Calculations on solid Ti(C4H12AsClN2)(NMe2)Cl3 (C4H12AsClN2 has SMILES CN(C)[As](Cl)N(C)C) (molecular crystal, space group P21/c, 4 formula units per primitive cell) with rev-vdW-DF2 (remark: this method missed its lab check on differences between like compounds) yield a zero-point contribution to ΔH$_{sub}$ of -2.9 kJ mol⁻¹. Calculations on an Au dopant on a Mg site in ordered Mg$_{0.25}$Zn$_{0.75}$Se in P$\bar{4}$3m, #215 (ordered compound, μ$_i$ set to the pure elements) with rev-vdW-DF2 with HSE06 band edges (remark: not checked against measurements) yield a formation energy with the Fermi level at midgap of 3.44 eV and a thermodynamically stable charge state at E$_F$ = E$_{VBM}$ + E$_g$/2 of -1 e. With PBE0-D3(BJ)//ωB97X-D3(BJ), we obtain for the gas-phase formation of TaH$_2$(CH$_3$O)$_3$ and SiH$_3$OCH$_3$ from TaH(CH$_3$O)$_4$ and SiH$_4$ via ligand exchange (remark: not checked against measurements) a heat of reaction ΔH at 298 K of 66.9 kJ mol⁻¹. Calculations on near-interfacial O_i defect in an a-HfO$_2$/a-InGa$_3$Zn$_2$O$_8$ stack (0.4 Å into the amorphous InGa3Zn2O8 from interface 2, bonded to 1 Ga + 1 Hf + 1 O at charge 0, bonded to 1 Ga + 2 Hf + 1 Zn at charge -2) with DFT (r2SCAN) (remark: one site in one model; shallow levels aren't counted) yield a stable charge state at the VBM of amorphous InGa$_3$Zn$_2$O$_8$ of 0.00 e and a defect charge state with the Fermi level at the conduction band edge of amorphous InGa$_3$Zn$_2$O$_8$ of -2 e. Calculations on Cl on O's site next to Ga on Zr's site in monoclinic ZrO2 in P21/c (charge -1, spin 1/2, on the O site with 3 Zr at a mean 2.09 Å, about C1 symmetry, nucleus: Zr with 7 O at 2.05 to 2.30 Å, 5.64 Å from the atom with the most spin) with DD-PBE0 on HSE06 geometries (remark: this charge is never the stable one) yield a local spin population from Voronoi analysis of 0.007 electrons. Calculations on Sn at a substitutional site next to N at a substitutional site in diamond cubic elemental silicon (total spin moment of 0 μB in the +1 charge state and 1 μB in the 0 charge state) with DD-r2SCAN (remark: such values missed their lab check) yield a ΔE$_{rel}$ at q = +1, initial geometry q = 0 of 0.35 eV, a Huang–Rhys factor on the q = +1 potential energy surface, starting from the q = 0 structure of 13, an effective vibrational energy ħΩ of the charge +1 state along the +1/0 configuration coordinate of 26 meV, a ΔE$_{rel}$ at q = 0, initial geometry q = +1 of 0.12 eV, a Huang–Rhys factor on the q = 0 potential energy surface, starting from the q = +1 structure of 6.6 and an effective vibrational energy ħΩ of the charge 0 state along the +1/0 configuration coordinate of 18 meV. With r2SCAN+rVV10, we obtain for the reaction P-O + HBr → P-Br + H-O of one molecule with one P-O bond in phosphorus-doped oxide (PSG) with 1 P per 8 Si (Si$_{32}$P$_4$O$_{74}$ cell) (at the saddle point for cleavage of one representative 1.54 Å bond between the attacked P, bound to 4 O, and the leaving O, bridging 1 P and 1 Si at 157°) (remark: the glass is a bond-switching model) a distance between the attacked P and the leaving O of 1.80 Å, a P–Br_mol distance at the attacked P of 2.76 Å, a r(Br_mol···H_transferred) of 2.01 Å and a distance between the leaving O and the transferred H of 1.01 Å. With G0W0@ωB97X-D3(BJ)//ωB97X-D3(BJ), we obtain for gaseous W(CO)(NO) (name: carbonyl(nitrosyl)tungsten) (remark: not checked against measurements) an IE of occupied level 1, numbered from the top with degenerate levels merged of 7.3 eV, an IE of occupied level 2, numbered from the top with degenerate levels merged of 7.8 eV, an IE of occupied level 3, numbered from the top with degenerate levels merged of 7.8 eV, an IE of occupied level 4, numbered from the top with degenerate levels merged of 8.5 eV, an IE of occupied level 5, numbered from the top with degenerate levels merged of 8.6 eV and an IE of occupied level 6, numbered from the top with degenerate levels merged of 8.8 eV. With rev-vdW-DF2//r2SCAN+rVV10, we obtain for the etch step *GaBr + HBr(g) → *GaBr-Br + H (on 1 As), where Br is shared with Ga (HBr splitting its H-Br bond; once the site has reacted with 1 HBr) on adsorbate-free GaAs(110) (A$_{cell}$ = 1.35 nm²) (remark: not checked against measurements; a barrierless path may exist; a higher saddle may lie on the way; the molecule first splits at other atoms; the saddle covers only a later part of the step) an activation barrier with respect to the path's initial configuration of 0.79 eV and a transition-state energy minus the sum of the isolated reactant energies of -0.45 eV. With r2SCAN+rVV10, we obtain for the etch step (*NH)SiF2(CH3) + HF(g) + H2O(g) → *NH2 + H2O(g) + SiF3(CH3)(g) (HF breaking the last Si-N back bond, with H2O as the proton's relay) on (101) surface of α-cristobalite SiO$_2$ with a single-silanol density of 4.9 nm⁻² (A$_{cell}$ = 1.63 nm²) (remark: this method missed its lab check on barriers) a forward barrier from the adsorbed state of 0.58 eV, a transition-state energy minus the sum of the isolated reactant energies of -0.84 eV, an E$_a$,rev (from adsorbed products) of 0.56 eV and an overall reaction barrier, taken as the greatest climb from any state to a later one on the energy profile including desorption of 0.89 eV. With hybrid DFT (HSE06), we obtain for a Rh dopant on a Mg site in ordered Mg$_{0.5}$Zn$_{0.5}$Se in P$\bar{4}$m2, #115 (atomically ordered alloy) (remark: less sure for a partly filled d or f shell; the host's gap may be too narrow) an ε(0/+1) − E$_v$ of 0.58 eV, an E$_c$ − ε(0/+1) of 2.36 eV, an ε(-1/0) − E$_v$ of 2.26 eV and an E$_c$ − ε(-1/0) of 0.68 eV. With RPBE, we obtain for manganese on Si sites in the tetragonal MoSi$_2$(110) / Ti-terminated TiN(111) coincidence interface (solute coverage 1 atom per 0.71 nm², 4:9 coincidence cell, 0.1° rotation, TiN strained 0.9% and 0.6%) (remark: not checked against measurements; an idealized interface, with no sites tried inside the TiN) a solute segregation energy to the energetically preferred site from a substitutional site in bulk MoSi$_2$ (negative if bound) of -0.56 eV. With transition-state theory with Eckart tunneling on r2SCAN-D4//ωB97X-D3(BJ), we obtain for the gas-phase reaction Ga(C$_2$H$_5$)$_3$ + HBr → Ga(C$_2$H$_5$)$_2$Br + C$_2$H$_6$ (remark: the same calculation in ωB97M-V missed its lab check on rates) a common logarithm of the high-pressure limiting rate coefficient in cm³ molecule⁻¹ s⁻¹ at 100 °C of -11.9, a common logarithm of the high-pressure limiting rate coefficient in cm³ molecule⁻¹ s⁻¹ at 200 °C of -12.2, a common logarithm of the high-pressure limiting rate coefficient in cm³ molecule⁻¹ s⁻¹ at 300 °C of -12.4 and a common logarithm of the high-pressure limiting rate coefficient in cm³ molecule⁻¹ s⁻¹ at 400 °C of -12.5. With rev-vdW-DF2, we obtain for CO2 adsorbed on Ru/Si-terminated CsCl-type RuSi(110) precovered with 12.3 O per nm² (0.97 nm² cell) (remark: this method missed its lab check on clean surfaces; the surface itself rearranges; the layer has a lower arrangement that the search missed; the search may have missed a lower arrangement of the layer; may include a further rebuilding of the surface) a surface binding energy of the adsorbate, E$_b$ (negative if bound) of -0.24 eV and a ΔE$_{ads}$ relative to the clean surface (positive = weaker adsorption) of -0.08 eV. With r2SCAN with HSE06 band edges, we obtain for a B dopant on a P site in ordered Ga$_{0.75}$Al$_{0.25}$P in P$\bar{4}$3m, #215 (atomically ordered alloy) a 0–0 transition energy for electron capture starting from charge state -1 of 1.42 eV, a structural relaxation energy after a defect of charge -1 captures an electron of 0.26 eV, a mean phonon energy ħω for electron capture at q = -1 of 49 meV, a lower limit on the Huang–Rhys factor for electron capture by a center of charge -1 of 5.3, a classical activation energy for non-radiative electron capture by a centre of charge -1 of 1.31 eV and an emission FWHM at 300 K for electron capture in charge state -1 of 0.31 eV. Calculations on an O atom (bonded to 4 In; 3.59 Å from the defect) at an O vacancy holding two H (charge +2; as one H on metal and a hydroxyl; the missing O was bonded to 3 In and 1 Ga; nearest metals Ga at 2.0 Å, In at 2.1 Å, In at 2.2 Å, In at 2.4 Å and In at 3.6 Å) in non-crystalline In-Ga oxide of metal composition In:Ga = 3:1 with DFT (r2SCAN) (remark: not checked against measurements; a learned potential made the glass; without the cell's charged background, about 0.2 eV higher per unit of positive charge; with the core hole its sign may differ) yield an initial-state O 1s core-level shift (CLS) from the mean O binding energy in the defect-free film of -0.07 eV and an O 1s binding energy shift in the initial-state approximation, relative to the same atom without the defect of 0.12 eV. Calculations on S-decorated O vacancy near the interface of amorphous HfO$_2$ on amorphous SiO$_2$ (0.3 Å into the a-HfO$_2$ from interface 1) with DFT (r2SCAN) (remark: one site in one model; a metastable level in HSE06; the glass itself may hold the carrier; the same calculation in HSE06 missed its lab check) yield a +1/0 CTL referenced to the VBM of amorphous HfO$_2$ of 0.19 eV. Calculations on the gas-phase formation of Ta(CH$_3$)$_2$Cl$_3$ and Si(CH$_3$)$_4$ from Ta(CH$_3$)$_3$Cl$_2$ and SiCl(CH$_3$)$_3$ via ligand exchange with ωB97M-V//ωB97X-D3(BJ) (remark: not checked against measurements) yield a ΔH‡(298 K) relative to separated reactants on the singlet surface of 158.2 kJ mol⁻¹. Calculations on a Re dopant on a Ga site in α-gallium mononitride (1 × 10^20 defects per cm^3, each with charge +2 and 2 unpaired electrons, no phonon scattering by free carriers) with PBEsol (partly with r2SCAN force constants) + T-matrix and Boltzmann transport (remark: the same calculation in r2SCAN missed its lab check on dopants that give free carriers; the defect's scattering is probably a little low; leaves out scattering by the defect's spin or reorientation; from a small supercell, whose images affect the defect strongly) yield a mean phonon-defect scattering rate τ⁻¹ at 1 THz from the force-constant perturbation V$_K$ alone of 0.055 ns⁻¹, a mean phonon-defect scattering rate τ⁻¹ at 1.5 THz from the force-constant perturbation V$_K$ alone of 0.29 ns⁻¹, a mean phonon-defect scattering rate τ⁻¹ at 2 THz from the force-constant perturbation V$_K$ alone of 1.0 ns⁻¹, a mean phonon-defect scattering rate τ⁻¹ at 3 THz from the force-constant perturbation V$_K$ alone of 7.5 ns⁻¹, a mean phonon-defect scattering rate τ⁻¹ at 4 THz from the force-constant perturbation V$_K$ alone of 47 ns⁻¹ and a mean phonon-defect scattering rate τ⁻¹ at 6 THz from the force-constant perturbation V$_K$ alone of 42 ns⁻¹. Calculations on the reaction S-S + HBr → S-Br + H-S of one molecule with one S-S bond in amorphous GeS2 (mean over 3 typical bonds) with rev-vdW-DF2 on r2SCAN+rVV10 geometries (remark: the same calculation in r2SCAN+rVV10 missed its lab check on reaction energies; a learned potential made the glass; many such bonds gave no path) yield an energy of reaction from the separated gas molecule and glass, negative when energetically favored of 0.26 eV. With PBEsol on HSE06 geometries, we obtain for a W dopant on a Hf site next to a Si dopant on a Hf site in ordered Hf$_{0.5}$Zr$_{0.5}$O$_2$ in Pc, #7 (polar orthorhombic phase, Hf and Zr in alternate (001) planes, charge -1, spin 3/2, about C1 symmetry, nucleus: O with 2 Zr at 2.00 to 2.14 Å and 1 W at 2.06 Å, 2.06 Å from the atom with the most spin) (remark: the sign means little, as η is near 1) a ¹⁷O C$_Q$ of 2.06 MHz. With DFT (PBEsol), we obtain for the band of the symmetric Rh-Al stretch of Al bonded to two C and three Rh (mixed with the motion of the slab's own bonds; one mode per cell) at the reacting site before the step Cl* + AlMe2* → AlMe2Cl (earlier: AlMe2Cl monomer dissociates at its bond to Cl) on bare rhodium (111) substrate (1.0 nm² per periodic cell) an average length of the stretching bonds of 2.461 Å. With HSE06 on r2SCAN geometries, we obtain for an O atom (bonded to 1 In, 1 Ga and 1 Zn; 3.07 Å from the defect) at interstitial H (charge -1; as a hydroxyl; nearest metals Zn at 2.4 Å, In at 2.5 Å, Zn at 2.6 Å, Zn at 3.0 Å and In at 3.0 Å) in amorphous mixed oxide of indium, gallium and zinc in the atomic proportions 2:1:2 (remark: such values missed their lab check; a learned potential made the glass; it may ionize in a larger cell; metals trap two of the electrons, and in HSE06 such forms are almost never as stable as charge +1; includes a lasting rearrangement of the glass) a ¹⁷O quadrupolar coupling constant C_Q of -3.81 MHz. Calculations on the product complex for the gas-phase protonolysis reaction GaF$_2$I + HI → GaFI$_2$ + HF (calculated as a singlet) with ωB97X-D3(BJ) yield a ΔS(298 K, 1 bar) relative to separated reactants of -120.2 J/(mol K) and a q$_{Hirshfeld}$ (first reactant fragment) of -0.10 e. With DFT (r2SCAN), we obtain for the (100) surface of aluminium nitride in F$\bar{4}$3m, #216 (outermost Al atom of a stepped slab, thickness 19.7 Å, in-plane cell 6.18 Å × 6.18 Å) (remark: may depend on the slab's thickness) a QTAIM atomic charge of 2.34 e and a nearest Al–N separation of 1.78 Å. With DD-PBE0 on HSE06 geometries, we obtain for a Cu dopant on a Ge site in rutile germanium oxide (charge -2, spin 1/2, about C2h symmetry, nucleus: O with 2 Ge at 1.80 to 1.81 Å and 1 Cu at 2.00 Å, 2.0 Å from the atom with the most spin, mean of 2 alike) a ¹⁷O Fermi contact term of -30.3 MHz, an anisotropic part b of the ¹⁷O hyperfine interaction (A∥ = a$_{iso}$ + 2b) of -6.58 MHz and a local spin population from Voronoi analysis of 0.032 electrons. Calculations on Lu$_2$Ni$_2$Al in Immm, #71 with LAK (remark: not checked against measurements) yield a ballistic conductance per unit area across the (111) plane of 0.596 ×10¹⁵ S/m² and an orientation-averaged ballistic conductance per unit area of 0.551 ×10¹⁵ S/m². Calculations on diffusion of the interstitial C along the Σ7 (321)[-111] symmetric tilt grain boundary in CsCl-type NiAl with RPBE (remark: not checked against measurements) yield a [$\bar{1}$11] migration barrier of 0.89 eV, a [1$\bar{4}$5] migration barrier of 1.89 eV, a lowest activation energy for migration along the boundary minus that in the bulk of 0.49 eV and a migration barrier in the easiest direction minus the bulk's, plus the segregation energy of -0.98 eV. Calculations on Cl on O's site next to Fe on Ga's site in β-Ga2O3 in C2/m (charge +1, spin 5/2, on the O site with 3 Ga at a mean 1.91 Å and the Ga site with 6 O at a mean 2.00 Å, about C1 symmetry, nucleus: Ga with 4 O at 1.83 to 1.86 Å, 3.38 Å from the atom with the most spin) with PBEsol on HSE06 geometries (remark: the isotropic part lacks core polarization) yield a Fermi contact term for ⁶⁹Ga of 11.5 MHz and a dipolar hyperfine coupling T(⁶⁹Ga) (A∥ = A$_{iso}$ + 2T) of 0.98 MHz. Calculations on a C atom (bonded to H and C, and to Si and Ti of the surface; one of 2 alike) of intact adsorbed C2H2 on clean C54-TiSi$_2$(001) (adsorption density 0.64 nm⁻²) with PBEsol ΔSCF on r2SCAN+rVV10 geometries (remark: its lab check passed, but had no case like this; the thin slab distorts; the surface is metastable, as it has a lower form) yield a BE(C 1s) relative to the Fermi edge with single-line experimental calibration of 283.22 eV. With rev-vdW-DF2 + harmonic transition-state theory, we obtain for upward diffusion of subsurface nitrogen at the Al/Ru-terminated (110) facet of RuAl (5.3 nitrogen adatoms per square nanometer (4 per cell), all left on the surface but the most weakly bound, which reaches its best buried site no deeper than 2.15 Å from its best site 2.15 to 4.3 Å down) (remark: not checked against measurements) a log₁₀(k/s⁻¹) at 200 °C of -7.1, a log₁₀(k/s⁻¹) at 300 °C of -3.5 and a log₁₀(k/s⁻¹) at 400 °C of -1.0. With LAK on r2SCAN geometries, we obtain for an H atom (of a hydroxyl; nearest O at 1.008 and 1.58 Å; its O has Ga at 1.91 Å (which has 4 O), Zn at 1.96 Å (3 O), Zn at 2.18 Å (5 O)) at an O vacancy holding two H (charge +2; as one H on metal and a hydroxyl; the missing O was bonded to 1 Ga and 3 Zn; nearest metals Zn at 1.7 Å, Zn at 2.0 Å, Zn at 2.9 Å, Ga at 3.0 Å and Zn at 3.1 Å) in amorphous Ga-Zn oxide (Ga:Zn = 1:2) (remark: such values missed their lab check, which had only other elements; a learned potential made the glass; includes a lasting rearrangement of the glass) a quadrupolar coupling C_Q(²H) of 0.173 MHz and an EFG asymmetry parameter η of 0.07.